Simulation summary

Calculations on a neutral Ni vacancy (site 1 of 4) in Sc3Ni8Sn [Cm] (36-atom cell, from the pure elements) with vdW-DF-C09 (remark: doubtful: it includes the strain energy of another functional's geometry) yield a formation enthalpy of 1.65 eV.
Calculations on a neutral cadmium-site vacancy (site 2 of 5) in Cd₇HgS₇Se [Cm] (32-atom cell, from the pure elements) with MACE-MPA-0+D3(BJ) (machine-learned potential) yield a formation enthalpy of 2.87 eV.
Calculations on a neutral cesium-site vacancy (site 1 of 2) in Cs₂Sn₂O₃ [R3̄m] (28-atom cell, from the pure elements) with HSE06 hybrid DFT (remark: doubtful: it includes the strain energy of another functional's geometry) yield a formation enthalpy of 2.80 eV.
Calculations on a neutral palladium-site vacancy (next to 3 Mg, 7 Pd and 2 Sb) in MgPd₄Sb [C2/m] (36-atom cell, from the pure elements) with GGA-PBEsol yield a formation enthalpy of 0.85 eV.
With BLYP, we obtain for a neutral B interstitial in Sc4Si3 [I-43d] (28-atom cell, Si-rich) (remark: doubtful: it includes the strain energy of another functional's geometry) a formation enthalpy of 1.12 eV.
Calculations on a neutral niobium-site vacancy (site 1 of 2) in Hf₂TaNb₃C₆ [P3̄m1] (36-atom cell, from the pure elements) with r2SCAN+SOC (remark: doubtful: it includes the strain energy of another functional's geometry) yield a formation enthalpy of 5.90 eV.
With r2SCAN meta-GGA, we obtain for the neutral oxygen interstitial in Ta₂V₃W [R3̄m] (24-atom cell, from the pure elements) a formation enthalpy of -2.20 eV.
With r2SCAN+D3(BJ)-ATM, we obtain for the neutral yttrium self-interstitial in Y₃AlO₆ [R3̄] (40-atom cell, from the pure elements) a formation enthalpy of 5.40 eV.
With MS0, we obtain for a neutral ruthenium-on-hafnium antisite (site 2 of 3) in Hf₅TaRu₆ [Immm] (24-atom cell, from the pure elements) (remark: doubtful: it includes the strain energy of another functional's geometry) a formation enthalpy of 2.89 eV.
Calculations on a neutral titanium-on-germanium antisite in TiPdGe [P6̄m2] (36-atom cell, from the pure elements) with optPBE-vdW (remark: doubtful: it includes the strain energy of another functional's geometry) yield a formation enthalpy of 1.50 eV.
Calculations on a neutral gallium-site vacancy (next to 2 As and 2 Sb) in In₂Ga₃As₄Sb [Cm] (30-atom cell, from the pure elements) with DFT-LDA (remark: doubtful: it includes the strain energy of another functional's geometry) yield a formation enthalpy of 2.83 eV.
Calculations on the neutral oxygen self-interstitial in PtPbAsO₆ [P312] (27-atom cell, from the pure elements) with r2SCAN+rVV10 yield a formation enthalpy of 1.66 eV.